Computed values

According to r²SCAN, a (210) slab of SrCaTi2O6 (Pmc21) (top layer O, then O, O and SrCaTi2, from the bulk band edges) has a CBM depth below vacuum of 4.08 eV. At the r2SCAN+rVV10 level, SrCu (P63/mmc) shows an E_exf per unit area of 46.8 meV Å⁻², an E_exf of 185 meV/atom, a Fermi-level DOS of the isolated layer of 0.65 per eV per atom, a single-layer work function Φ of 3.00 eV and a monolayer thickness between outermost atomic centers of 3.92 Å. According to r²SCAN, the point defect W_Hf in HfO2 (Pca21) (remark: some electrons of W_Hf(-4) may be the host's own) has a metastable (−4/−5) defect level above the top of the valence band of 4.99 eV. At the r²SCAN level, a (110) slab of Nb3Rh (Pm-3n) (top layer a half layer of Nb, then Nb and Rh) shows a mean in-plane tensile surface stress of 2.1 N/m. At the r2SCAN+rVV10 with HSE06 band edges level, the point defect V_Al in chalcopyrite CuAlTe2 (defect formation energy minimized over growth conditions) (remark: further charges may be stable) shows a formation energy at the VBM for charge state -3 of 3.90 eV. At the r2SCAN+rVV10 level, Tm2Te5O13 (P-1) (remark: 4f levels left out) shows a calculated single-layer band gap of 3.57 eV and a calculated smallest direct gap of the isolated layer of 3.62 eV. At the r2SCAN with HSE06 band edges level, the point defect Pb_i in PbTi3O7 (P21/m) (defect formation energy minimized over growth conditions) (remark: further charges may be stable) shows a formation energy ΔE_f with the Fermi level at the center of the bandgap of 2.32 eV. At the HSE level, C on P's site in MgP4 (P21/c) (site 4e at 0.25 0.21 0.75) shows a (0/−1) defect level above the top of the valence band of 0.04 eV and a (0/−1) defect level below the bottom of the conduction band of 1.16 eV. According to r2SCAN+rVV10 with HSE06 band edges, the point defect N_S in KLaS2 (R-3m) has a (+2/+1) defect level above the top of the valence band of 0.92 eV, a (+2/+1) defect level below the bottom of the conduction band of 2.56 eV, a (+1/0) defect level above the top of the valence band of 1.12 eV, a (+1/0) defect level below the bottom of the conduction band of 2.37 eV, a (0/−1) defect level above the top of the valence band of 1.26 eV and a (0/−1) defect level below the bottom of the conduction band of 2.22 eV. At the r2SCAN+rVV10 level, an isolated Al solute atom in Bi3Se4 (R-3m) (remark: it replaces Bi; with a chemical potential of 0.0 eV for the replaced atom) shows a heat of solution ΔH_sol from the pure element of -0.71 eV. According to r²SCAN, the (100) surface of NdPtGa (Pnma) (ending in Nd over Ga) has an E_vac − E_F of 2.54 eV. At the r2SCAN+rVV10 level, a neutral Te vacancy in HgTe (F-43m) (Te-rich) (remark: ends as Hg on Te's site beside a vacancy of Hg) shows a formation energy before geometry optimization of 2.88 eV. At the r²SCAN level, the point defect V_Mg (q = 0) in Mg2GeO4 (Fd-3m) (under magnesium-rich conditions) shows a formation enthalpy of 9.54 eV. According to HSE, the point defect V_O in smirnite (Bi2O2(TeO3)) (4a (0, 0, 0.27)) (remark: further charges may be stable) has a (+2/0) defect level above the top of the valence band of 2.52 eV and a (+2/0) defect level below the bottom of the conduction band of 0.63 eV. At the HSE level, Ni on V's site in Bi4V2O11 (P-1) shows a (+2/0) defect level above the top of the valence band of 0.73 eV, a (+2/0) defect level below the bottom of the conduction band of 2.57 eV, a (0/−2) defect level above the top of the valence band of 1.43 eV, a (0/−2) defect level below the bottom of the conduction band of 1.87 eV, a (−2/−3) defect level above the top of the valence band of 1.45 eV and a (−2/−3) defect level below the bottom of the conduction band of 1.85 eV. According to r2SCAN+rVV10 with HSE06 band edges, the point defect Be_B in BPS4 (I222) (defect formation energy minimized over growth conditions) (remark: further charges may be stable) has a formation energy at the VBM for charge state +1 of 1.71 eV, a formation energy at the VBM for charge state 0 of 0.91 eV and a formation energy at the VBM for charge state -1 of 1.86 eV. At the r2SCAN with HSE06 band edges level, the point defect P_O in ZrO2 (Pca21) (4a (0.13, 0.43, 0.36)) (remark: further charges may be stable) shows a spectral width of the emission at T = 300 K (h⁺ capture, initial q = -1) of 0.60 eV. According to r²SCAN, the (100) surface of SrPtGe (P213) (ending in Ge over Sr) has a displacement of surface germanium atoms away from the middle of the slab of 0.04 Å. At the r2SCAN with HSE06 band edges level, the point defect V_S in trigonal Y2O2S (defect formation energy minimized over growth conditions) (remark: further charges may be stable) shows a formation energy ΔE_f with the Fermi level at the center of the bandgap of -0.56 eV. At the r2SCAN+rVV10 with HSE06 band edges level, the point defect Te_Sb in BiSb3Se6 (P21/m) (at (0.35, 0.25, 0.93) on a 2e lattice site) shows a (+1/−1) defect level above the top of the valence band of 0.58 eV and a (+1/−1) defect level below the bottom of the conduction band of 0.25 eV. At the r²SCAN level, a random alloy of Y0.35In0.65TaO4 (P2/c) shows a mean separation between nearest-neighbor yttrium and oxygen atoms of 2.27 Å and a mean separation between nearest-neighbor indium and oxygen atoms of 2.18 Å. According to r2SCAN with HSE06 band edges, the point defect Ca_Dy in cubic Dy2O3 (8a (0, 0, 0)) (remark: further charges may be stable) has a spectral width of the emission at T = 300 K (e⁻ capture, initial q = 0) of 0.60 eV. At the r2SCAN+rVV10 with HSE06 band edges level, the point defect V_In in HgIn4As4Se (R3m) (Wyckoff position 3a at (0, 0, 0.6), chemical potentials most favourable to the defect) shows a formation energy at the VBM for charge state +1 of 2.09 eV, a formation energy at the VBM for charge state 0 of 2.39 eV and a formation energy at the VBM for charge state -1 of 3.05 eV. According to r2SCAN with HSE06 band edges, the point defect Ti_Sr in SrTiO3 (R-3c) (remark: further charges may be stable; By its imaginary polar vibration the perfect crystal would distort at 0 K, and these numbers are for the undistorted form) has a spectral width of the emission at T = 300 K (h⁺ capture, initial q = +1) of 0.60 eV. At the HSE level, a (010) slab of LaI3 (Cmcm) (top layer I, then 2 I, from the bulk band edges) shows a CBM depth below vacuum of 3.83 eV. According to r2SCAN with HSE06 band edges, the point defect O_i in YBS3O12 (C2/c) (defect formation energy minimized over growth conditions) has a formation energy at the VBM for charge state +2 of 2.12 eV, a formation energy at the VBM for charge state +1 of 2.31 eV, a formation energy at the VBM for charge state 0 of 3.89 eV, a formation energy at the VBM for charge state -1 of 7.37 eV and a formation energy at the VBM for charge state -2 of 11.34 eV. At the r2SCAN+rVV10 level, LiPu3Br8 (R-3m) shows an E_exf per unit area of 11.4 meV Å⁻², an E_exf of 60 meV/atom, a Fermi-level DOS of the isolated layer of 0.43 per eV per atom and a single-layer work function Φ of 3.97 eV. At the DD-RSH-CAM level, the point defect Se_As in Ge2SiAs3 (C2/m) (atomic position 4i: 0.34, 0, 0.33) shows a (+1/0) defect level above the top of the valence band of 1.07 eV and a (+1/0) defect level below the bottom of the conduction band of 0.04 eV. At the r²SCAN level, a chemically disordered alloy of Al0.5Zr0.5B2 (P6/mmm) shows a heat of formation of -0.47 eV atom⁻¹. According to r2SCAN+rVV10 with HSE06 band edges, In vacancy in Ca3In2As4 (Pnnm) (in the growth that favours it most) (remark: further charges may be stable) has a formation energy ΔE_f with the Fermi level at the center of the bandgap of 1.60 eV. According to r²SCAN, a (001) slab of AgCu2PSe4 (I-42m) (top layer a half layer of Cu, then 2 Se) has a displacement of surface copper atoms away from the middle of the slab of -1.16 Å. According to r2SCAN+rVV10 with HSE06 band edges, the point defect Sn_Cd in Cd2Sn2SbP3 (C2) (remark: further charges may be stable) has an unpaired-spin count for q = +2 of 0.00, an unpaired-spin count for q = +1 of 1 and an unpaired-spin count for q = 0 of 0.00.